Calculated properties

HSE predicts that Zn3HgSe4 [Pmm2] has a calculated smallest valence-to-conduction band gap at the same k-point of 1.578 eV.